DFT results

## C6H8AgBrN2 (space group P21/c)
r²SCAN+rVV10 results
shear elastic modulus: 5.4 GPa
Young's modulus: 14.5 GPa
Poisson's ratio ν: 0.35
theoretical density: 2.55 g cm⁻³
bulk modulus (K): 15.2 GPa
universal elastic anisotropy (AU): 1.6

## Na3LiZr2S6 (space group C2/m, #12)
r²SCAN results
volume: 20 Å³ per atom

## Ni9AlSb2 (space group P4/mmm, #123)
r²SCAN results
computed band-gap energy: 0.0 eV

## RbK2ScV2O8 (space group P-3m1, #164)
r²SCAN results
4p orbital population per Rb atom (occupied states): 6.0
occupied Rb 4p band center relative to the valence band maximum: -8.46 eV
3p orbital population per K atom (occupied states): 6.0
occupied K 3p band center relative to the valence band maximum: -11.34 eV
3d orbital population per Sc atom (occupied states): 1.2
occupied Sc 3d band center relative to the valence band maximum: -2.66 eV

## RuRh5 (space group P4/mmm, #123)
r²SCAN results
compression modulus: 291 GPa

## Mg5RhAu4 (space group P4/mmm, #123)
r²SCAN results
reflectance (λ = 450 nm): 76 %
reflectance (λ = 550 nm): 81 %
reflectance (λ = 633 nm): 82 %
reflectance (λ = 650 nm): 81 %

## TlPuTe2 (space group R-3m, #166)
HSE06 results
computed band-gap energy: 1.2 eV

## PdCu2Au (space group Fm-3m, #225)
r²SCAN results
imaginary part of the interband dielectric function at 0.5 eV: 80
imaginary part of the interband dielectric function at 0.75 eV: 30
imaginary part of the interband dielectric function at 1 eV: 17
imaginary part of the interband dielectric function at 1.25 eV: 16
imaginary part of the interband dielectric function at 1.5 eV: 17
imaginary part of the interband dielectric function at 2 eV: 14

## Y4InGaO (space group Cmcm, #63)
r²SCAN results
imaginary part of the interband dielectric function at 3 eV: 7.9
imaginary part of the interband dielectric function at 5 eV: 6.4

## Sr2CoRuO6 (space group C2/m, #12)
r²SCAN+U results
band gap pressure coefficient: -0.8 meV/GPa
computed band gap volume deformation potential: 0.13 eV
computed rate of change of the minimum vertical gap with the natural logarithm of volume: 0.10 eV
logarithmic volume derivative of the magnetic moment: 0.23
bulk modulus (K): 162 GPa

## EuCu2Sn2 (space group C2/m)
r²SCAN results
elastic constant C11: 118 GPa
elastic constant C12: 33.2 GPa
elastic constant C13: 48.3 GPa
elastic constant C22: 123 GPa
elastic constant C23: 54.2 GPa
elastic constant C33: 117 GPa

## BaCaPt2Zn2 (space group P-3m1, #164)
r²SCAN results
5p orbital population per Ba atom (occupied states): 6.0
occupied Ba 5p band centre relative to EF: -13.80 eV
5d orbital population per Pt atom (occupied states): 9.5
occupied Pt 5d band centre relative to EF: -3.00 eV
3d orbital population per Zn atom (occupied states): 10
occupied Zn 3d band centre relative to EF: -7.47 eV

## Hf3C2 (space group Fddd, #70)
r²SCAN results
partial DOS of Hf 5d states at EF per eV and Hf atom: 0.39
partial DOS of C 2p states at EF per eV and C atom: 0.063

## HfZnGa6 (space group P4/mmm, #123)
r²SCAN results
plasma frequency: 5.86 eV
Fermi-surface rms average of vF: 8.07 ×10⁵ m/s
ρ0λ product: 12.3 ×10⁻¹⁶ Ω m²
smallest intraband plasma frequency: 5.51 eV
Drude plasma energy (maximum over directions): 6.50 eV
electrical resistivity times electron mean free path (ρ·λ) for transport along the best axis: 10.2 ×10⁻¹⁶ Ω m²

## TiRhPtIn (space group I-4m2, #119)
r²SCAN results
real relative permittivity (n² − k²) at 633 nm: 14
ε″(633 nm): 30

## RaBiO2Br (space group Cmcm)
r²SCAN+rVV10 results
me*[001]: 0.46 m_e
electron effective mass along [100]: 0.74 m_e
b-axis electron effective mass: 1.3 m_e

## Ti4ZnSi7 (space group I-4m2)
r²SCAN results
shortest Si–Si distance: 2.42 Å
dNN(Zn–Si): 2.51 Å
dNN(Ti–Si): 2.55 Å

## KLiUSe3 (space group P21/m, #11)
r²SCAN+rVV10 results
magnetization: 0.14 T
DOS spin polarization at EF: 100 %

## Ca2Rh5AgB2 (space group P4/mbm)
r²SCAN results
dNN(Rh–B): 2.15 Å
dNN(Ca–B): 2.77 Å
dNN(Rh–Ag): 2.79 Å

## CaAu4Zn2Ga (space group R-3m, #166)
r²SCAN results
5d orbital population per Au atom (occupied states): 9.7
occupied Au 5d band centre relative to EF: -4.91 eV
3d orbital population per Zn atom (occupied states): 10
occupied Zn 3d band centre relative to EF: -7.65 eV
4s orbital population per Ga atom (occupied states): 1.5
occupied Ga 4s band centre relative to EF: -6.72 eV

## Ba2CeCdSe5 (space group Cmc21, #36)
r²SCAN+rVV10 results
volume: 30 Å³ per atom

## NaNiMnTe3 (space group P21/m)
r²SCAN results
μ_Ni: -0.81 μ_B
μ_Mn: 3.93 μ_B

## RbHgPdF6 (space group C2, #5)
r²SCAN results
hole band mass in a direction inclined at 9° to [100]: 19 m_e

## La3Ge5 (space group Cmcm, #63)
r²SCAN results
partial DOS of La 5d states at EF per eV and La atom: 0.68
partial DOS of La 4f states at EF per eV and La atom: 0.19
partial DOS of Ge 4s states at EF per eV and Ge atom: 0.065
partial DOS of Ge 4p states at EF per eV and Ge atom: 0.39